- Mo(acac)2* + H* → Mo(acac)* + Hacac* on Mo(110), Hacac: acetylacetone (enol), acac: acetylacetonate: RPBE//rev-vdW-DF2 (remark: a lower path, on which other bonds change too, may exist; only an estimate, as no saddle converged) activation energy Ea (reference: reactants adsorbed separately) 2.62 eV
- monoclinic HfZrO4 (Pc), pair made of Si replacing Hf and an O vacancy, ordered phase of the alloy, minimum-energy defect configuration at each q: r²SCAN (remark: the supercell may bias an open shell's anisotropy; not checked against measurements) lowest principal value of the elastic dipole tensor for q = -1, EF = E_VBM (positive = expansive) 0.5 eV, middle of the three eigenvalues of the elastic dipole P, charge state q = -1, Fermi level pinned at the VBM, P > 0 for expansion 4.6 eV, largest eigenvalue of the defect force-dipole tensor at charge -1, with the Fermi level at the valence band edge (positive when the defect expands the lattice) 7.0 eV
- hexagonal La2O3 (P-3m1), F replacing O, charge-state-specific ground-state geometry: HSE (remark: unreliable, as a carrier is only weakly bound; not checked against measurements) lowest principal value of the elastic dipole tensor for q = -1, EF = E_VBM (positive = expansive) 3.6 eV, middle of the three eigenvalues of the elastic dipole P, charge state q = -1, Fermi level pinned at the VBM, P > 0 for expansion 8.8 eV, largest eigenvalue of the defect force-dipole tensor at charge -1, with the Fermi level at the valence band edge (positive when the defect expands the lattice) 9.1 eV
- carbon-doped oxide (SiCOH) with one CH3 for every three Si (amorphous Si30C10O55H30 model), reaction Si-CH3 + H2O → Si-OH + CH4 of one molecule with one Si-CH3 bond, at one 1.83 Å bond picked as typical, with the attacked Si bonded to O at 1.61, O at 1.62, O at 1.64 and C at 1.83 Å, and the leaving C to 3 H and 1 Si at angles of 110°, 111° and 112° to the bond: PBE0-D3(BJ) on r2SCAN+rVV10 geometries (remark: barely checked against measurements; the glass is a bond-switching model; probably about 0.2 eV too low, to judge by coupled cluster on molecules) energy of the transition state with respect to the separated reactants (free molecule and glass) 1.90 eV, activation energy relative to the molecule's lowest-energy state next to the bond 2.15 eV
- a-Al2O3, reaction Al-O + H2S → Al-SH + H-O of one molecule with one Al-O bond, for one representative 1.75 Å Al–O bond, attacked Al coordinated by 4 O, leaving O by 3 Al, at 123° and 132° to the breaking bond: r2SCAN+rVV10 (remark: not checked against measurements; a learned potential made the glass; other bonds change too; the search is unsure in glasses with a metal) ΔE(free molecule + empty glass → pre-reaction complex) 2.30 eV
- the reaction RhF6* + H* → RhF5* + HF* on Si-terminated MnP-type RhSi(011) (axes b < a < c): r2SCAN+rVV10//rev-vdW-DF2 (remark: this method puts whole depositions too far uphill) reaction energy for separately adsorbed reactants and products -1.24 eV
- Si-terminated bare CoSi2(111) surface (outermost trilayer Si-Co-Si), surface Si atom (bonded to 3 Co and 2 Si, and to Al of the adsorbate; level with the adsorbate-free surface's top heavy atom; one of 2 alike) beside reacted AlMe2Cl (split into CH3AlCl (on Co and Si) and CH3 (on Si)), areal coverage of 0.91 per square nanometer: r2SCAN ΔSCF on r2SCAN+rVV10 geometries (remark: its lab check passed, but had no case like this; other products may be lower) silicon 2p3/2 electron binding energy below the Fermi level after calibration against a single experimental peak 98.66 eV, Si 2p3/2 binding energy shift relative to the substrate peak -0.73 eV, Si 2p3/2 initial-state shift vs. the substrate line -0.49 eV, screening component of the substrate-referenced silicon 2p3/2 binding-energy shift -0.24 eV
- trigonal Ta2C (P-3m1), one H atom captured by the C monovacancy, H in 6-fold Ta coordination: r²SCAN q_Bader(H) -0.71 e, V_Bader(H) 5.3 Å³
- TeO2F(OH)3²⁻ (aq), geometry: octahedral, multiplicity: 1: ωB97M-V/SMD//B3LYP-D4 with no outer waters WBO(Te–F) 0.35, lowest Te–oxo Wiberg bond index 0.87, WBI_max(Te=O) 0.89, min. Te–O(hydroxo) Wiberg bond order (WBO) 0.51, largest Te–hydroxide Wiberg bond order 0.52
- Si3H8* dissociation into SiH3SiHSiH3* and H* on Si-terminated C54 TiSi2(111) with 8.8 Si adatoms per nm², slab area 1.36 × 10⁻¹⁴ cm² per cell: RPBE//rev-vdW-DF2 (remark: the reactant is unbound in this method, so this means little) energy barrier for the surface reaction from the adsorbed initial state 0.90 eV
- 4H-SiC, pair made of Ti replacing Si and a C vacancy, at the h site of C and the k site of Si, spin moment 0 μB in charge state 0 and 1 μB in charge state -1: DD-r2SCAN (remark: the spin is unsure; a lower electronic state was found; from an extrapolated curve; such barriers missed their lab check, and real ones can be far lower) classical barrier to electron trapping by the defect in charge state 0, from configuration-coordinate curves 0.57 eV
- cubic Rh (Fm-3m), Rh-site Os at the (111) ISF: r²SCAN Q_Bader(Os), site nearest the fault plane 0.17 e, d_min(Os–X) at the site nearest the fault plane, X = any neighboring atom 2.665 Å, Q_Bader(Os), far from the fault 0.18 e, Os nearest-neighbour distance far from the fault plane 2.668 Å, relaxation volume at a bulk-like site far from the fault plane 0.2 Å³
- a-InGaZnO4 model prepared by cooling at 270 K/ps, In atom (neighbours O at 2.11, 2.12, 2.12, 2.17 and 2.21 Å; nearest metal Zn at 3.13 Å; 4.8 Å from the defect) at an O vacancy (charge +1; the missing O was bonded to 1 In, 1 Ga and 2 Zn; nearest metals Ga at 1.9 Å, In at 2.2 Å, Zn at 2.4 Å, Zn at 2.6 Å and Ga at 3.4 Å): r²SCAN (remark: not checked against measurements; a learned potential made the glass; this method's Ga and In couplings were 30 to 70% too small in two measured radicals; the isotropic part lacks core polarization; this form is never the stable one in HSE06) isotropic hyperfine constant A_iso of ¹¹⁵In 43.4 MHz, smallest-magnitude principal value of the ¹¹⁵In hyperfine tensor 41.5 MHz, second-strongest principal hyperfine coupling to the indium-115 nucleus 41.8 MHz, ¹¹⁵In hyperfine interaction along the principal axis of strongest coupling 47.0 MHz
- a Si dangling bond (backed by two Si and one Ge) near the interface of SiO2 on Si0.5Ge0.5(001) strained to Si, 0.8 Å into the Si0.5Ge0.5 from interface 2, total charge 0, reaction: Si• + HF → Si-F + H: r2SCAN+rVV10 (remark: one path at one site in one model; the released atom ends up bonded, not free; not checked against measurements) energy barrier from the initial state to the transition state 1.22 eV, back-reaction barrier, Eb,rev 2.08 eV, reaction energy -0.86 eV
- tetragonal LaPd2Si2 (I4/mmm), r²SCAN geometry: r2SCAN with spin–orbit coupling + Boltzmann transport with a constant mean free path (remark: not checked against measurements) Δρ⊥/ρ0 (orbital, averaged over three axes, Bλ = 100 T·nm) 0.69 %, Δρ⊥/ρ0 (orbital, averaged over three axes, Bλ = 1000 T·nm) 20 %, orbital magnetoresistance with field parallel to current (average of three axes, B times mean free path = 100 T nm) 0.21 %, orbital magnetoresistance with field parallel to current (average of three axes, B times mean free path = 1000 T nm) 9.2 %
- Si27C18O45H54 model of organosilicate glass (SiCOH) with a methyl-to-silicon ratio of 2:3, one NO molecule, in the limiting constriction of one cell, whose centre lies 1.87 Å from the nearest atom of the undistorted network, shortest contact 2.32 Å for O···H: r2SCAN+rVV10 (remark: the glass is a bond-switching model; the search can miss sites where the gas takes an electron or reacts) jump length across the barrier 6.2 Å, maximum displacement of any glass atom between the initial and final states of the hop 0.7 Å, single-hop migration barrier from the shallower site (coarser settings) 0.40 eV, ΔE‡ for that one hop from the deeper to the shallower site (coarser settings) 0.59 eV
- 2×1 reconstruction of the clean Ge(001) surface, reaction BH3(g) → BH2* + H* (dissociative adsorption; BH2 goes to the Ge atom and H to the Ga atom) at the two atoms of one dimer (bare Ge and bare Ga), slab model with a 2.56 nm² lateral cell: rev-vdW-DF2//r2SCAN+rVV10 (remark: r2SCAN+rVV10 missed its lab check on barriers) forward reaction barrier from the adsorbed state 0.68 eV, ETS relative to separated reactants -0.60 eV, reverse barrier height Eb,rev 0.13 eV
- gaseous MnI2, name: manganese diiodide: CCSD(T)//ωB97X-D3(BJ) (remark: not checked against measurements; probably a little low, as the bonds to iodine come out too short) vertical first electron affinity 1.49 eV, first VDE of the corresponding monoanion 1.51 eV
- Al-terminated Al3Ti(110) with one Ti atom 4.0 Å below the surface replaced by F, relaxed F position: off-site: BEEF-vdW on rescaled rev-vdW-DF2 geometries (remark: the same calculation in rev-vdW-DF2 missed its lab check on pure metals) incorporation energy of F in place of Ti (F supplied by gaseous HF minus ½ H2, displaced atom going to crystalline Ti) 1.81 eV
- gaseous GeF2I2, name: difluorodiiodogermane: B2GP-PLYP-D3(BJ)//ωB97X-D3(BJ) (remark: not checked against measurements) ionization energy (adiabatic) 9.99 eV, electron affinity (adiabatic) 2.30 eV
- reaction Ru(cymene)(tmm)* → Ru(CH2C(CH)CH2)(cymene)* + H* on Ru(0001), cymene: p-cymene, tmm: trimethylenemethane: harmonic transition-state theory on r2SCAN+rVV10//rev-vdW-DF2 (remark: the same calculation in rev-vdW-DF2 missed its lab check on barriers; the path may rise further; only an estimate, as no saddle converged) log₁₀ of the forward rate constant kf (s⁻¹) at 200 °C 6.0, log₁₀ of the forward rate constant kf (s⁻¹) at 300 °C 7.1, log₁₀ of the forward rate constant kf (s⁻¹) at 400 °C 7.8, log10 of the reverse rate constant in s⁻¹ at 300 °C, per site at unit coverages -19.7, log10 of the reactive sticking probability at 300 °C 0.0
- bare Cu(111), ordered monolayer of the thiol C8H18S (R-SH → RS* + ½ H2, R = octyl), 3.64 molecules per nm², 1 per cell: r2SCAN+rVV10 on rev-vdW-DF2 geometries (remark: not checked against measurements; without the metal adatoms that real thiolates bind) ΔE_rxn per molecule (vs uncoated surface + gas, negative if favourable) -2.00 eV
- O vacancy near the amorphous SiO2/amorphous InGaZnO4 interface (model 2), site in the amorphous SiO2 film, 0.5 Å off interface 2, bonds to 1 silicon and 2 zinc: HSE (remark: one site in one model; one charge is only metastable; includes a wider rearrangement of the stack; not converged with the cell's size; this method missed its lab check) (+2/+1) charge transition level above the VBM of amorphous InGaZnO4 3.11 eV, Ec − E(+2/+1), amorphous InGaZnO4 -0.49 eV, (+2/+1) charge transition level above the VBM of amorphous SiO2 3.87 eV, Ec − E(+2/+1), amorphous SiO2 3.61 eV
- gaseous In(SH)2⁺, singlet, cation of: bis(sulfanyl)indium: ωB97X-D3(BJ) In partial atomic charge (Hirshfeld) 0.84 e, net charge on each mercapto group from Hirshfeld population analysis 0.08 e